Calculated properties

Task: estimate the r²SCAN + Kubo-Greenwood on PBEsol geometries result for Ti72B18N10 (amorphous) (liquid-quenched, without atomic vibrations) (remark: this method missed its lab check on glasses; a learned potential made the glass).
Answer: residual electrical resistivity 194 uOhm cm

Task: estimate the rev-vdW-DF2 result for breakdown of CCCH(O)O already adsorbed on iridium (100) into HCOO* and C2* (remark: this method missed its lab check).
Answer: barrier height from the adsorbed reactant to the transition state 0.31 eV

Q: What does DFT (r2SCAN) give for Si substituting for Sc at the coincidence interface of Al3Sc(111) with Si-terminated 3C-SiC(111) (one solute atom per 1.16 nm², matched at 4:13 surface cells, rotated by 13.9°, SiC strained by 4.1% and 4.1%) (remark: this method missed its lab check; an idealized interface, with no sites tried inside the SiC; the conductor would break within itself first; includes a transfer of charge that parted faces wouldn't have)?
A: The Rice-Wang change in work of separation per solute atom, solute on the SiC fracture surface (negative if embrittling) is 0.23 eV and the change in Griffith work of interfacial separation due to the solute, per unit area, solute on the SiC free surface after cleavage is 0.03 J m⁻².

Q: What does DFT (r2SCAN) give for interstitial F at the Σ3 (111)[1-10] symmetric tilt grain boundary in diamond-cubic Si (charge state +1, one solute atom per 1.16 nm²) (remark: not checked against measurements; no finite-size charge correction)?
A: The solute binding energy at the most stable site relative to an interstitial site in bulk Si, negative if bound is -0.08 eV.